DFT-PBEsol predicts that NaTe (C2/m) has a lowest Γ-point phonon frequency excluding acoustic modes (imaginary reported as negative) of -38.11 cm^-1. PET-OMat-S (machine-learned potential) gives In<sub>3</sub>Al<sub>2</sub>P<sub>3</sub>Sb<sub>2</sub> (R3m) (remark: without LO-TO splitting) a highest optical phonon frequency at Γ of 405 cm^-1. DFT-PBEsol gives Cd<sub>4</sub>In<sub>6</sub>O<sub>12</sub>Te (I-43m) a K<sub>0</sub> of 75 GPa. DFT-PBEsol predicts that MgCdZn2S4 (P-42m) (+2% biaxial strain in the (001) plane, other dimensions held) (remark: without LO-TO splitting) has a highest optical phonon frequency at Γ of 330 cm^-1. DFT-HSE06 gives AlW3 (P4/mmm) a heat of formation of 0.2 eV per atom. DFT-r2SCAN predicts that In2Ga2AlP5 (Imm2) has a cell volume per atom of 22 A^3/atom. DFT-HSE06 gives TiIrCdAl (F-43m) a computed smallest direct gap of 1.427 eV. DFT-r2SCAN predicts that PbSi4C5 (R3m) (remark: doubtful) has a phonon thermal conductivity along the c-axis at 300 K of 25.16 W/(m K).